aqueous cleavage of the Si-O bond of Si(C3H7)(OH)2-OSiH3 (a cluster model of a low-k film or a silane's monolayer) by HF with H3O⁺, 3 extra explicit H2O, [preassociated etchant] = 1 M, associative mechanism by PBE0-D3(BJ)/SMD//B3LYP-D4 (remark: this method missed its lab check) => relative Gibbs energy of the pre-reactive complex (25 °C, separated reactants as zero) 15.9 kJ/mol, first transition-state Gibbs energy referenced to infinitely separated reactants (silicon–fluorine bond formation and 3 hydrogen transfers, 25 °C) 71.5 kJ/mol, free-energy difference at 25 °C (first intermediate, an adduct, minus separated reactants) 34.3 kJ/mol, free energy of the second transition state (2 hydrogen transfers) with respect to the isolated reactants at 25 °C 56.8 kJ/mol, relative free energy at 25 °C of the adduct formed as the second intermediate, with the sum of the isolated reactants set to zero 56.9 kJ/mol, Gibbs free energy change from the separated reactants to the product complex at 25 °C 3.7 kJ/mol
gas-phase dissociation AsH2(OSiMe3) → AsH(OSiMe3) + H by CCSD(T)//ωB97X-D3(BJ) (remark: not checked against measurements) => energy required to break the bond at T = 0 K 2.93 eV
β-silicon carbide, Al_C, charge state +1, 2 unpaired electrons, free-carrier scattering neglected, defect concentration 1 × 10²⁰ cm⁻³ by HSE06 (partly with r2SCAN force constants) + T-matrix and Boltzmann transport (remark: the same calculation in r2SCAN missed its lab check on dopants that give free carriers; the defect's scattering is probably a little low; leaves out scattering by the defect's spin or reorientation; may not be converged in the phonon mesh; rough, as its electronic state depends on the k-points) => κ_ph at T = 200 K 272 W/(m K), κ_ph at T = 400 K 154 W/(m K), κ_ph at T = 600 K 112 W/(m K)
bilayer of WSSe (Se-W-S from the bottom) on WSSe (S-W-Se from the bottom) midway between AbA BcB and AbA CaC stacking, sites labeled bottom to top, uppercase for anions, carriers induced equally by top and bottom gates, Fermi-Dirac occupations at 300 K, frozen geometry by rev-vdW-DF2 with spin-orbit coupling (remark: not checked against measurements) => electronic free energy minus that of the AbA BcB-stacked structure, both doped with 3×10¹³ electrons per square centimeter 14.27 meV per unit cell
amorphous Ta2O5 with 4.7 OH per 100 Å² of surface, reaction O-H* + MoO2Cl2 → O-MoOCl2(OH)* at a full inhibitor layer of ethanol (bound by EtOH + OH* → C2H5O* + H2O; 4.7 per nm²), less one molecule per cell,, surface cell area 1.27 nm² by r2SCAN+rVV10 (remark: one patch of a glass that a learned potential made; the slab has a lower form) => atoms-in-molecules (AIM) charge of the reacting H atom at the transition state 0.65 e, atoms-in-molecules (AIM) charge of the reacting Mo atom at the transition state 2.60 e
a free-standing (01-12) film of 10 cation layers cut from α (corundum, R-3c) Al2O3, indexed on a 4.8 × 4.8 × 13.0 Å cell, bare by one-shot HSE06 on r2SCAN+rVV10 orbitals and geometries (remark: not checked against measurements) => surface energy per unit area (mean of both faces) 1.80 J/m^2, energy relative to the bulk α (corundum, R-3c) phase 273.2 meV per cation
hydrogen interstitial in a-Ga2O3, N = 180 atoms, sample 1, E_F − E_CBM = 0, with respect to ½H2 by HISS (remark: a learned potential made the glass; not checked against measurements) => formation energy E^f[X^q] of the lowest-energy site, q = +1 0.06 eV, lowest formation energy over sites at charge -1, considering only hydride configurations at -1 -0.17 eV, ΔE_f of OH adjacent to two trapped electrons at its lowest-energy site (q = -1) -0.31 eV
the reaction cyclo[CH2CH2CH2CHCHCH]* → chd* + H* on Rh(211), chd: 1,3-cyclohexadiene by rev-vdW-DF2 (remark: this method missed its lab check) => activation energy from the adsorbed reactant 0.30 eV
diniobium nitride (P-31m), Cu_Nb by r²SCAN (remark: not checked against measurements) => dissolution energy of Cu with elemental bulk Cu and Nb as reference states 2.63 eV
unsaturated Si bond (backing atoms Ge, Ge, O) in the vicinity of the boundary between HfO2/SiO2 and Si0.75Ge0.25(001) constrained to the Si in-plane lattice parameter, 0.4 Å into the Si0.75Ge0.25 from interface 4, the lower (001) face of Si0.75Ge0.25 against SiO2, total charge 0, reaction: Si-H + H2O → Si-OH + H2 by HSE06 (remark: one path at one site in one model; the molecule starts bonded to another atom; not checked against measurements) => E_IS − [E(neutral passivated site) + E(H2O, gas)] -1.16 eV
amorphous HfO2 with 6.7 OH per 100 Å² of surface, reaction C5H7O2* + H2 → Hacac + H* at a full inhibitor layer of acetylacetone (enol) (bound by Hacac + OH* → C5H7O2* + H2O; 3.3 per nm²), surface cell area 1.19 nm², p = 10 Pa by transition-state theory on ωB97M-V//r2SCAN+rVV10 (remark: r2SCAN+rVV10 missed its lab check on layers' densities and losses; a lower path may exist; no saddle was found; one patch of a glass that a learned potential made; the loss may only thin the layer) => log10 of the net turnover frequency in s⁻¹ at 150 °C, neglecting competing reactions -23.0, log10 of the net turnover frequency in s⁻¹ at 250 °C, neglecting competing reactions -16.9, log10 of the net turnover frequency in s⁻¹ at 350 °C, neglecting competing reactions -12.8, log10 of the net turnover frequency in s⁻¹ at 450 °C, neglecting competing reactions -9.9
2×1-reconstructed Si(001), otherwise H-terminated, reaction SiH2Cl2(g) → SiHCl2* + H* (dissociative adsorption) at the two atoms of one dimer (bare Si and bare Si), 2.36 nm² supercell by HSE06-D3(BJ)//r2SCAN+rVV10 (remark: r2SCAN+rVV10 missed its lab check on barriers) => surface reaction barrier from the adsorbed reactant, E_act 0.09 eV, TS energy vs. separated reactants -0.40 eV, ΔE‡_rev 2.22 eV, maximum uphill energy along the reaction pathway, from any state to any later one 0.09 eV